r2SCAN meta-GGA gives an O atom (bonded to 1 Ga and 3 Zn; 3.40 Å from the defect) at interstitial H (charge -1; as H on metal; nearest metals Zn at 1.7 Å, Ga at 1.7 Å, Ga at 2.8 Å, Ga at 3.0 Å and Ga at 3.4 Å) in amorphous gallium zinc oxide with an atomic Ga:Zn ratio of 2:1 (remark: not checked against measurements; a learned potential made the glass; usually not the lowest form at this charge; without the cell's charged background, about 0.2 eV higher per unit of positive charge; with the core hole its sign may differ) an initial-state chemical shift of the O 1s binding energy from its mean in the defect-free film of 0.49 eV and an initial-state chemical shift of the O 1s XPS binding energy from the same atom's defect-free value of -0.24 eV. r2SCAN meta-GGA gives an O atom (bonded to 2 In and 1 Ga; to 3 In and 1 Ga without the defect; 2.75 Å from the defect) at an O vacancy (charge +2; the missing O was bonded to 2 In and 1 Ga; nearest metals Ga at 2.0 Å, In at 2.0 Å, In at 2.5 Å, In at 3.4 Å and In at 3.4 Å) in amorphous indium gallium oxide with an atomic In:Ga ratio of 2:1 (remark: not checked against measurements; a learned potential made the glass; without the cell's charged background, about 0.2 eV higher per unit of positive charge; with the core hole its sign may differ) an initial-state chemical shift of the O 1s binding energy from its mean in the defect-free film of -0.16 eV and an initial-state chemical shift of the O 1s XPS binding energy from the same atom's defect-free value of 0.58 eV. r2SCAN meta-GGA predicts that an O atom (bonded to 2 In and 1 Ga; 2.87 Å from the defect) at an O vacancy holding two H (charge +2; as one H on metal and a hydroxyl; the missing O was bonded to 3 In and 1 Ga; nearest metals Ga at 2.0 Å, In at 2.1 Å, In at 2.2 Å, In at 2.4 Å and In at 3.6 Å) in amorphous In-Ga oxide (In:Ga = 3:1) (remark: not checked against measurements; a learned potential made the glass; without the cell's charged background, about 0.2 eV higher per unit of positive charge; with the core hole its sign may differ) has an initial-state chemical shift of the O 1s binding energy from its mean in the defect-free film of 0.15 eV and an initial-state chemical shift of the O 1s XPS binding energy from the same atom's defect-free value of 0.03 eV. r2SCAN meta-GGA predicts that an O atom (bonded to 1 Ga and 2 Zn; 2.84 Å from the defect) at an O vacancy holding one H (charge +1; as H on metal; the missing O was bonded to 2 Ga and 1 Zn; nearest metals Ga at 2.1 Å, Zn at 2.3 Å, Ga at 2.4 Å, Ga at 3.0 Å and Zn at 3.2 Å) in amorphous Ga-Zn oxide (Ga:Zn = 1:2) (remark: not checked against measurements; a learned potential made the glass; includes a lasting rearrangement of the glass; without the cell's charged background, about 0.2 eV higher per unit of positive charge; with the core hole its sign may differ) has an initial-state chemical shift of the O 1s binding energy from its mean in the defect-free film of -0.37 eV and an initial-state chemical shift of the O 1s XPS binding energy from the same atom's defect-free value of -0.19 eV. r2SCAN meta-GGA predicts that an O atom (bonded to 4 In; 3.92 Å from the defect) at interstitial H (charge -1; as a hydroxyl; nearest metals Zn at 2.5 Å, In at 2.6 Å, In at 2.6 Å, In at 2.7 Å and In at 3.1 Å) in amorphous indium zinc oxide with an atomic In:Zn ratio of 5:1 (remark: not checked against measurements; a learned potential made the glass; it may ionize in a larger cell; metals trap two of the electrons, and in HSE06 such forms are almost never as stable as charge +1; includes a lasting rearrangement of the glass; without the cell's charged background, about 0.2 eV higher per unit of positive charge; with the core hole its sign may differ) has an initial-state chemical shift of the O 1s binding energy from its mean in the defect-free film of 0.05 eV and an initial-state chemical shift of the O 1s XPS binding energy from the same atom's defect-free value of 0.01 eV. r2SCAN meta-GGA predicts that an O atom (bonded to 1 In and 2 Ga; 2.52 Å from the defect) at an O vacancy holding one H (charge -1; as H on metal; the missing O was bonded to 1 In and 3 Ga; nearest metals Ga at 1.4 Å, Ga at 2.0 Å, Ga at 2.3 Å, In at 3.1 Å and Ga at 3.3 Å) in amorphous indium gallium oxide with an atomic In:Ga ratio of 1:2 (remark: not checked against measurements; a learned potential made the glass; metals trap two of the electrons, and in HSE06 such forms are almost never as stable as charge +1; without the cell's charged background, about 0.2 eV higher per unit of positive charge; with the core hole its sign may differ) has an initial-state chemical shift of the O 1s binding energy from its mean in the defect-free film of 0.49 eV and an initial-state chemical shift of the O 1s XPS binding energy from the same atom's defect-free value of 0.39 eV. r2SCAN meta-GGA predicts that an O atom (bonded to 1 In and 3 Zn; 3.94 Å from the defect) at interstitial H (charge +1; as a hydroxyl; nearest metals Zn at 2.4 Å, Zn at 2.5 Å, Zn at 2.5 Å, Zn at 2.7 Å and In at 3.2 Å) in amorphous In-Ga-Zn oxide (In:Ga:Zn = 1:1:4) (remark: not checked against measurements; a learned potential made the glass; without the cell's charged background, about 0.2 eV higher per unit of positive charge; with the core hole its sign may differ) has an initial-state chemical shift of the O 1s binding energy from its mean in the defect-free film of 0.36 eV and an initial-state chemical shift of the O 1s XPS binding energy from the same atom's defect-free value of 0.05 eV. r2SCAN meta-GGA gives an O atom (bonded to 1 In, 1 Ga and 1 Zn; 3.28 Å from the defect) at interstitial H (charge -1; as a hydroxyl; nearest metals Ga at 2.6 Å, Ga at 2.7 Å, In at 2.9 Å, Ga at 3.0 Å and Ga at 3.4 Å) in non-crystalline InGaZnO4 (remark: not checked against measurements; a learned potential made the glass; metals trap two of the electrons, and in HSE06 such forms are almost never as stable as charge +1; includes a lasting rearrangement of the glass; without the cell's charged background, about 0.2 eV higher per unit of positive charge; with the core hole its sign may differ) an initial-state chemical shift of the O 1s binding energy from its mean in the defect-free film of -0.29 eV and an initial-state chemical shift of the O 1s XPS binding energy from the same atom's defect-free value of -0.07 eV.